With ωB97M-V/SMD//B3LYP-D4, we obtain for the aqueous cleavage of the Si-H bond of Si-H on the dimer of a nine-atom cage cut from Si(100) and capped with H (a cluster model of silicon) by OH⁻ (3 added explicit waters, c(etchant) = 1 mol/L, along the associative path) (remark: this method missed its lab check) a gas-phase electronic term ΔE‡_gas of the Gibbs energy of activation at 25 °C of -87.9 kJ/mol, a solvation contribution to the Gibbs free energy of activation (implicit solvent, 25 °C) of 96.3 kJ/mol, a ZPE contribution to ΔG‡ at 25 °C of 5.8 kJ/mol, a thermal contribution to the activation enthalpy (excluding zero-point energy) at 25 °C of -2.5 kJ/mol and an entropic contribution (−TΔS‡) to the Gibbs free energy of activation at 25 °C of 60.4 kJ/mol.

Calculations on the aqueous cleavage of the Si-Ge bond of Si(GeH3)F2-GeH3 (a cluster model of SiGe) by F⁻ (3 further explicit waters, etchant at 1 mol/L, associative path) with ωB97M-V/SMD//B3LYP-D4 (remark: this method missed its lab check; ωB97M-V's barriers for Ge and SiGe are far above those from measured etch rates) yield a gas-phase electronic term ΔE‡_gas of the Gibbs energy of activation at 25 °C of 50.8 kJ/mol, a solvation contribution to the Gibbs free energy of activation (implicit solvent, 25 °C) of -4.6 kJ/mol, a ZPE contribution to ΔG‡ at 25 °C of -5.4 kJ/mol, a thermal contribution to the activation enthalpy (excluding zero-point energy) at 25 °C of -0.2 kJ/mol and an entropic contribution (−TΔS‡) to the Gibbs free energy of activation at 25 °C of -0.4 kJ/mol.

Calculations on the aqueous cleavage of the Si-N bond of Si(NH2)3-NHCH3 (a cluster model of SiCN) by HF with H3O⁺ (3 further explicit waters, etchant at 1 mol/L, its parts already together, associative path) with ωB97M-V/SMD//B3LYP-D4 (remark: this method missed its lab check; probably overstates the barrier, as another protonated group would leave first; ωB97M-V's Si-N barriers are far below those from measured etch rates) yield a gas-phase electronic term ΔE‡_gas of the Gibbs energy of activation at 25 °C of 47.0 kJ/mol, a solvation contribution to the Gibbs free energy of activation (implicit solvent, 25 °C) of 3.6 kJ/mol, a ZPE contribution to ΔG‡ at 25 °C of -7.9 kJ/mol, a thermal contribution to the activation enthalpy (excluding zero-point energy) at 25 °C of 1.4 kJ/mol and an entropic contribution (−TΔS‡) to the Gibbs free energy of activation at 25 °C of -3.8 kJ/mol.

Calculations on the breaking of the silicon–silicon bond in SiH2(OH)-Si(GeH3)3 (a molecular model of SiGe) by the F⁻ ion in water (3 added explicit waters, c(etchant) = 1 mol/L, along the associative path) with ωB97M-V/SMD//B3LYP-D4 (remark: this method missed its lab check) yield a gas-phase electronic term ΔE‡_gas of the Gibbs energy of activation at 25 °C of -113.1 kJ/mol, a solvation contribution to the Gibbs free energy of activation (implicit solvent, 25 °C) of 78.2 kJ/mol, a ZPE contribution to ΔG‡ at 25 °C of 11.4 kJ/mol, a thermal contribution to the activation enthalpy (excluding zero-point energy) at 25 °C of -3.0 kJ/mol and an entropic contribution (−TΔS‡) to the Gibbs free energy of activation at 25 °C of 65.1 kJ/mol.